Crystal; Case; Method; Remark; Result
the reaction (CH3)2NNH2* → CH3N(CH2)NH2* + H* on Mo(110) precovered with 2.9 (CH3)3CN per nm²; 1.75 nm² cell; harmonic transition-state theory on rev-vdW-DF2; "this method missed its lab check on clean surfaces' barriers; may be too fast, as any rise to the separated fragments isn't counted"; "log10 of the forward rate coefficient in s⁻¹ at 200 °C 8.8; log10 of the forward rate coefficient in s⁻¹ at 300 °C 9.3; log10 of the forward rate coefficient in s⁻¹ at 400 °C 9.6"
reaction Hf(N(CH3)2)3(NH)* + H* → Hf(N(CH3)2)2(NH)* + HN(CH3)2* on Hf/N-terminated HfN(100); -; harmonic transition-state theory on r2SCAN+rVV10//rev-vdW-DF2; "the same calculation in rev-vdW-DF2 missed its lab check on barriers; a much lower path may exist"; "200 °C forward rate constant per site at unit coverages, log10(k/s⁻¹) -13.5; 300 °C forward rate constant per site at unit coverages, log10(k/s⁻¹) -8.9; 400 °C forward rate constant per site at unit coverages, log10(k/s⁻¹) -5.6; log10 of the site-normalized backward rate constant in s⁻¹ at unit coverages, 300 °C 3.1"